1. ScZr2C2 (space group Immm): r²SCAN (remark: metallic, and in good metals electrons carry most of the heat) bulk over shear modulus 1.32, longitudinal sound speed 7.32 km/s, transverse sound speed 4.49 km/s, mean sound speed 4.96 km/s, Debye temperature 590 K, minimum lattice thermal conductivity 1.4 W/(m K)
2. BiCo2O6 (space group P-31m): r2SCAN+U log moment slope with log volume 0.36, hydrostatic bulk modulus 189 GPa
3. Ni-Rh-Pd compound Ni5Rh2Pd2 (space group P-1): r²SCAN net magnetic moment 0.75 μB/atom
4. CF2La4N (space group P2/m): r²SCAN electrons per atom (filled shells, N 2p) 3.9, band centre from the Fermi level (filled shells, N 2p) -3.29 eV, electrons per atom (filled shells, F 2p) 5.5, band centre from the Fermi level (filled shells, F 2p) -8.04 eV
5. Y-Ag-Zn compound YAg5Zn2 (space group Immm): r²SCAN mean Bader charge (Y) 1.71 e, mean Bader charge (Ag) -0.31 e, mean Bader charge (Zn) -0.09 e
6. TlHg2PuBr8 (space group P-1): HSE06 calculated band gap 2.55 eV
7. potarite (HgPd) (space group P4/mmm): r²SCAN colour CIELAB (L*) 76, colour CIELAB (a*) -1, colour CIELAB (b*) 0.00, colour CIELAB (C*) 1
8. BrCl2MnRb (space group R-3m): HSE06 sizes of the largest moments within atomic spheres (Mn) 4.47 μB
9. Ba4MgSb3O12 (space group Im-3m), 121Sb Mössbauer spectrum: r²SCAN isomer shift against InSb (Sb) 3.82 mm/s, quadrupole coupling (Sb) 8.33 mm/s, field gradient Vzz (Sb) -19.0 ×10²¹ V/m², field gradient's asymmetry (Sb) 0.00
10. Sc-Ni-Rh compound Sc2NiRh (space group P4/mmm): r²SCAN (remark: metallic, and in good metals electrons carry most of the heat) bulk over shear modulus 2.75, longitudinal sound speed 5.51 km/s, transverse sound speed 2.73 km/s, mean sound speed 3.06 km/s, Debye temperature 361 K, minimum lattice thermal conductivity 0.96 W/(m K)
11. Y-Zr-Sn compound YZr2Sn (space group Cmcm): r²SCAN volume 25.7 Å³/atom
12. ScMg16Al12 (space group I-43m): r²SCAN plasma frequency 3.73 eV, rms Fermi velocity 5.23 ×10⁵ m/s, resistivity times mean free path 21.0 ×10⁻¹⁶ Ω m²
13. S2Te5Y5 (space group C2/m): r2SCAN+rVV10 field gradient Vzz (S) -1.50 ×10²¹ V/m², field gradient's asymmetry (S) 0.45, quadrupole coupling size (S) 2.51 MHz, highest NQR line (S) 1.30 MHz
14. Ag-Zn-Ga compound Ag8ZnGa6 (space group R-3): r²SCAN unscreened plasma energy of free electrons 4.45 eV, least unscreened plasma energy over polarisations 4.19 eV, lowest plasmon 10.77 eV, plasmonic quality −ε1/ε2 at 633 nm 0.80, sunlight absorbed by an opaque piece 26 %, daylight through a 10 nm film 20 %
15. LiTl3Np2Te6 (lithium thallium neptunium telluride) (space group C2/m): r2SCAN+rVV10 sizes of spin moments (with spin-orbit coupling, Np) 3.15 μB
16. Sr2TaMoO6 (strontium tantalum molybdenum oxide) (space group P21/c): r2SCAN+U bulk modulus 171 GPa
17. Nb3VTe8 (niobium vanadium telluride) (space group P-6m2): r2SCAN+rVV10 site moments (V) 1.39 μB
18. AsI2PZn4 (space group I-4): r2SCAN+rVV10 shifted to the HSE06 gap refractive index at long wavelengths 2.56, electronic permittivity 6.56, refractive index at 589 nm 2.77, birefringence at long wavelengths 0.008, birefringence at 589 nm 0.016, onset of direct absorption at 1 per μm 2.64 eV
19. Mn-Pd-Ag compound Mn2Pd3Ag (space group P4/mmm): r²SCAN mean Bader basin volume (Mn) 11.2 Å³, mean Bader basin volume (Pd) 17.5 Å³, mean Bader basin volume (Ag) 16.2 Å³
20. NaCuUSe3 (sodium copper uranium selenide) (space group Cmcm): r²SCAN net magnetic moment 0.33 μB/atom
21. CaSc2VO6 (calcium scandium vanadium oxide) (space group P1): r2SCAN+U net magnetic moment 0.10 μB/atom
22. Cr4GeSe8 (space group R-3m): r²SCAN nearest neighbours (Cr–Se) 2.52 Å, nearest neighbours (Ge–Se) 2.71 Å
23. Ba2Pd4In3Sb (space group P-4m2): r²SCAN resistivity times mean free path along worst axis 60.1 ×10⁻¹⁶ Ω m²
24. Zr-Au-Al compound ZrAu4Al3 (space group R-3m): r²SCAN states at the Fermi level 0.31 per eV per atom
25. Li-Lu-Cu-Al compound LiLuCuAl (space group F-43m): r²SCAN wavelength (dip in reflectance) 450 nm, reflectance (dip in reflectance) 43 %
26. C8H14CuN4O6 (space group P21): r2SCAN+rVV10 electrons per atom (filled shells, Cu 3d) 9.3, band centre from the valence band top (filled shells, Cu 3d) -2.08 eV, electrons per atom (filled shells, C 2p) 2.2, band centre from the valence band top (filled shells, C 2p) -5.94 eV, electrons per atom (filled shells, O 2p) 4.7, band centre from the valence band top (filled shells, O 2p) -3.85 eV
27. Zn2In2S5 (space group R3m): HSE06 calculated least direct gap 0.86 eV, calculated band gap with spin-orbit coupling 0.84 eV; vs experiment: band gap = 2.65 eV (IIIa, 77 K, direct, E perpendicular to c, reflection), band gap = 2.62 eV (IIIa, 300 K, direct, E perpendicular to c, reflection)
28. Nb-Pt compound Nb7Pt (space group R-3m): r²SCAN states at Fermi level with spin-orbit coupling 0.58 per eV per atom, cohesive energy with spin-orbit coupling 6.43 eV/atom
29. V-Fe-Pd compound VFePd4 (space group Pmmm): r²SCAN mean Bader charge (V) 1.20 e, mean Bader charge (Fe) 0.73 e, mean Bader charge (Pd) -0.48 e
30. CeCrF5 (cerium chromium fluoride) (space group C2/c): r2SCAN+U electrons per atom (filled shells, Ce 5d) 0.9, band centre from the valence band top (filled shells, Ce 5d) -6.44 eV, electrons per atom (filled shells, Ce 4f) 1.2, band centre from the valence band top (filled shells, Ce 4f) -0.55 eV, electrons per atom (filled shells, Cr 3d) 4.3, band centre from the valence band top (filled shells, Cr 3d) -1.60 eV
31. Co-Ni-Pd compound CoNi2Pd (space group R3m): r²SCAN nearest neighbours (Co–Ni) 2.43 Å, nearest neighbours (Pd–Pd) 2.58 Å
32. Mg-Cu-Sn compound Mg3Cu8Sn (space group R3m): r²SCAN formation energy -0.11 eV/atom